amorphous HfO2 surface with 6.7 F atoms per nm², tricarbonyl(trimethylenemethane)ruthenium adsorbed on a full inhibitor layer of butanethiol (bound by BuSH + F* → C4H9S* + HF; 4.2 per nm²), less one molecule per cell,, 1.19 nm² cell by HSE06-D3(BJ)//r2SCAN+rVV10 (remark: not checked against measurements; one patch of a glass that a learned potential made; the slab has a lower form) -> non-dissociative adsorption energy (negative if bound) -0.77 eV